Calculated properties

La-doped polar orthorhombic HfO2 (Pca2₁) with La on 6.25% of cation sites and charge-compensating vacancies on 1.56% of O sites, cell and ions relaxed to zero stress, single Hf30La2O63 SQS cell, single-domain state, 1 along the long axis, 3 along P measured from the fluorite phase; HSE06 (remark: not checked against measurements); elastic constant C11: 335 GPa; elastic constant C22: 382 GPa; elastic constant C33: 384 GPa; elastic constant C23: 125 GPa; elastic constant C13: 98 GPa; elastic constant C12: 129 GPa
Al-doped polar orthorhombic HfO2 (Pca2₁) with Al on 6.25% of cation sites and charge-compensating vacancies on 1.56% of O sites, biaxially strained (-3%) (001) film, one Hf30Al2O63 special quasi-random supercell, monodomain state, direction 1 the long axis and direction 3 the polar axis, with P measured from fluorite; r2SCAN+rVV10 (remark: not checked against measurements); elastic constant C11: 453 GPa; elastic constant C22: 427 GPa; elastic constant C33: 462 GPa; elastic constant C23: 171 GPa; elastic constant C13: 139 GPa; elastic constant C12: 220 GPa